Task: estimate the DFT (r2SCAN) result for a Ru(Hf) center in monoclinic HfO2 (spin-polarized, total moment 2 μB at charge state 0 and 1 μB at charge state -1) (remark: the host also self-traps holes; such values missed their lab check).
Answer: photoluminescence linewidth at 0 K for recombination of a valence-band hole with the defect in charge state -1 0.49 eV